Simulation summary

Compound	Symmetry	System	Theory	Remark	Result
cubic AuAl$_2$ (purple plague)	Fm$\bar{3}$m	substitutional Li impurity at the Au site (Li$_{Au}$), rich limits set by the pure elements or spontaneous vacancies, ignoring other compounds	PBEsol on r2SCAN geometries	not checked against measurements	defect formation energy of dissolved Li, Au-rich chemical potentials, bulk Li reference 2.37 eV; defect formation energy of dissolved Li, Al-rich chemical potentials, bulk Li reference 1.01 eV
amorphous In-Ga-Zn oxide (In:Ga:Zn = 1:4:1)	-	O atom (neighbours Ga at 1.85 Å (which has 4 O), Ga at 1.88 Å (4 O), Ga at 1.89 Å (5 O); 3.83 Å from the defect) at an O vacancy (charge +2; the missing O was bonded to 1 In and 2 Ga; nearest metals Ga at 2.1 Å, In at 2.1 Å, Ga at 2.6 Å, Ga at 3.0 Å and In at 3.5 Å)	r2SCAN with half a core hole	such values missed their lab check; a learned potential made the glass	O K-edge XAS onset shift vs. the same atom in the defect-free structure 0.38 eV; E$_{centroid}$(with defect) − E$_{centroid}$(without defect) for the same atom's O K-edge absorption -0.27 eV
NH$_2$/OH/NH-terminated a-Si$_2$N$_2$O (1.7, 3.4 and 3.4 groups/nm², respectively)	-	etch step (*O)2Si(OH)2 + H2O(g) + H2O(g) → (*O)Si(OH)3 + *OH + H2O(g) (H2O breaking the Si-O back bond, with a second H2O as the proton's relay; once the site has reacted with 1 H2O), at the Si that starts bonded to O at 1.61, O at 1.62, O at 1.64 and O at 1.65 Å, whose 1.65 Å bond breaks, 1.18 nm² cell	RPBE//r2SCAN+rVV10	not checked against measurements; one patch of a glass that a learned potential made; one site of one small amorphous model; the reference surface relaxed to a lower form; the surface is metastable, as it has a lower form	energy of co-adsorption of both molecules prior to reaction (exothermic negative) -1.02 eV; reaction energy E$_{rxn}$ (separated reactants to separated products, best of the sites sampled) -1.08 eV
amorphous 3:2:1 indium-gallium-zinc oxide	-	O atom (neighbours In at 2.02 Å (which has 4 O), In at 2.07 Å (5 O), In at 2.19 Å (5 O); 2.58 Å from the defect) at an O vacancy (charge +2; the missing O was bonded to 4 In; nearest metals In at 2.3 Å, In at 2.5 Å, In at 2.6 Å, In at 2.9 Å and In at 3.2 Å)	HSE06 ΔSCF on r2SCAN geometries	not checked against measurements; a learned potential made the glass; without the cell's charged background, about 0.2 eV higher per unit of positive charge	XPS chemical shift ΔE$_b$ of the O 1s level relative to its mean in the defect-free film 0.45 eV